DFT results

Crystal	Space group	System	Functional	Defect formation enthalpy ΔH$_{f}$ [eV]
BP	Imm2	neutral P vacancy, under -1.2% of biaxial strain in the (110) plane, 32-atom cell, P-rich	PET-OMat-S (machine-learned potential)	5.54